First-principles data

HSE06+D3 run on monoclinic ordered Hf₀.₂₅Zr₀.₇₅S₀.₇₅Se₁.₂₅ (Cm), +1.5% shear strain between [010] and [100] finished: computed smallest direct gap = 1.223 eV, energy relative to the unstrained cell = 0.225 meV/atom, shear stress = 0.116 GPa
r2SCAN meta-GGA run on trigonal In₂HfCl₆ (P3̄m1) (remark: doubtful: it includes the strain energy of another functional's geometry) finished: energy of formation = -1.65 eV per atom
HSE06@PBE run on monoclinic Ge₆SSe₂Te₃ (C2/m) finished: computed smallest direct gap = 0.549 eV
r2SCAN meta-GGA run on cubic Ca₄Ga₆O₁₂S (I4̄3m) finished: energy of formation = -2.44 eV per atom
DFT (PBEsol) run on monoclinic InB₃NP₃ (Pm) finished: refractive index at 193 nm = 1.578, extinction coefficient at 193 nm = 2.288
HSE06 hybrid DFT run on monoclinic Pd₇Sn₃ (C2/m), +1% biaxial strain in the (001) plane finished: volume = 16.6 Å³ per atom
r2SCAN meta-GGA run on tetragonal Hf₅Mn₄Cu (P4/mmm), +2.4% uniaxial strain along [110] finished: density of states within about 0.2 eV of the Fermi level = 0.856 states/eV per atom, spin polarisation near the Fermi level = -45.27 %, largest spin moment on one atom = 1.454 μB
optB88-vdW run on tetragonal CoCu₂Al₃ (P4/mmm) finished: density of states within about 0.2 eV of the Fermi level = 0.345 states/eV per atom, spin polarisation near the Fermi level = -15.77 %, largest spin moment on one atom = 0.494 μB
rVV10 run on tetragonal AuInF₅ (P4/n) (remark: without LO-TO splitting) finished: top optical phonon = 518 cm⁻¹
TM run on monoclinic ZrMoSn₂S₈ (C2/m) finished: computed band gap = 0.00 eV
r2SCAN meta-GGA run on GaAlNSb (Pmc21) finished: energy of formation = -0.33 eV per atom
GAM run on LaMoN3 (P21/m), +2% biaxial strain in the (001) plane finished: mean electron mass = 1.58 electron masses
HSE06 hybrid DFT run on hexagonal TiCoGe (P6₃/mmc) finished: computed band gap = 0.00 eV
PBE+U run on rhombohedral Gd₂Cr₁₅Fe₂ (R3̄m) finished: lattice constant a = 8.340 Å, lattice constant c = 12.92 Å
EAM (force field) run on tetragonal WCu₈ (I4/mmm) (remark: doubtful: it relaxed to a cell whose proportions differ from the given one's by over 8%; without LO-TO splitting) finished: top optical phonon = 242 cm⁻¹
r2SCAN meta-GGA run on rhombohedral Rh₂RuAl₄ (R3m), +2% biaxial strain in the (0001) plane (remark: doubtful: the average over energy may be far from the value at the Fermi level itself, and can even change the other way) finished: density of states within about 0.2 eV of the Fermi level = 0.688 states/eV per atom